- Al$_{5}$Ni$_{2}$Pt$_{2}$Si$_{3}$ (space group Fmm2): r2SCAN meta-GGA lattice constant a 7.894 Å, b-axis lattice constant 7.920 Å, c-axis lattice parameter 11.66 Å, D$_{calc}$ 6.619 g/cc, mean nearest-neighbour distance 2.400 Å